Calculated properties

Task: estimate the DFT-HSE06 result for a neutral S vacancy (site 1 of 2) in La5AgS8 (I-4) (28-atom cell, from the pure elements).
Answer: E_f 3.06 eV

Task: estimate the r2SCAN+rVV10 result for a neutral O vacancy defect (Vac_O) (site 4 of 5) in monoclinic Ba2OsHO6 (No. 8) (30-atom cell, from the pure elements) (remark: not the ground state).
Answer: E_f 3.34 eV

Task: estimate the DFT-HSE06 result for a neutral Cl vacancy defect (Vac_Cl) in rorisite (CaFCl) (No. 129) (48-atom cell, from the pure elements).
Answer: E_f 4.60 eV

Q: What does DFT-PBEsol give for a neutral O vacancy defect (Vac_O) in trigonal TiMn2O6 (No. 162) (27-atom cell, from the pure elements) (remark: not the ground state)?
A: The E_f is 3.57 eV.

Q: What does r2SCAN+SOC give for a neutral Ba vacancy defect (Vac_Ba) in rhombohedral BaZrP2 (No. 166) (28-atom cell, from the pure elements)?
A: The E_f is 4.09 eV.

Q: What does MACE-MPA-0 (machine-learned potential) give for neutral antisite In on the Ag sublattice (In_Ag) (10-fold site) in rhombohedral Ag12In6Sn (No. 148) (38-atom cell, from the pure elements)?
A: The E_f is 0.08 eV.

Task: estimate the AM05 result for neutral antisite Sn on the Ru sublattice (Sn_Ru) in hexagonal Ti3Ru2Sn3 (No. 189) (24-atom cell, from the pure elements).
Answer: E_f 1.33 eV

Q: What does r2SCAN+rVV10 give for a neutral Ge vacancy (next to 3 S and 3 Te) in Sn2Ge2STe3 (R3m) (32-atom cell, from the pure elements)?
A: The E_f is 0.14 eV.

Task: estimate the DFT-PBEsol result for neutral Li in an interstitial position (Li_i) in monoclinic YCuSe2 (No. 14) (32-atom cell, from the pure elements).
Answer: E_f 0.15 eV

Q: What does r2SCAN+SOC give for neutral He in an interstitial position (He_i) in orthorhombic Nb14WRh (No. 65) (32-atom cell, from the pure elements) (remark: doubtful: it includes the strain energy of another functional's geometry)?
A: The E_f is 3.25 eV.

Task: estimate the DFT-r2SCAN result for neutral antisite Zr on the Pd sublattice (Zr_Pd) in tetragonal Zr2NbPd (No. 123) (32-atom cell, from the pure elements).
Answer: E_f 2.12 eV

Task: estimate the DFT-r2SCAN result for neutral antisite Y on the Sc sublattice (Y_Sc) (8-fold site) in tetragonal YSc4Ir5 (No. 123) (40-atom cell, from the pure elements).
Answer: E_f 0.85 eV

Task: estimate the DFT-HSE06 result for a neutral O vacancy defect (Vac_O) (site 2 of 4) in orthorhombic MgZn6O7 (No. 44) (28-atom cell, from the pure elements) (remark: doubtful: it includes the strain energy of another functional's geometry).
Answer: E_f 4.45 eV

Task: estimate the PBEsol+D3(BJ) result for a neutral Ga vacancy defect (Vac_Ga) (site 1 of 7) in triclinic Ga7PSb6 (No. 1) (28-atom cell, from the pure elements) (remark: doubtful: it includes the strain energy of another functional's geometry).
Answer: E_f 2.48 eV

Task: estimate the mBEEF result for a neutral Cu vacancy defect (Vac_Cu) in monoclinic Sr3Au4Cu2 (No. 12) (27-atom cell, from the pure elements) (remark: doubtful: it includes the strain energy of another functional's geometry).
Answer: E_f 0.16 eV

Task: estimate the DFT-PBEsol result for a neutral Co vacancy defect (Vac_Co) in orthorhombic TiWCoPt (No. 47) (32-atom cell, from the pure elements).
Answer: E_f 2.54 eV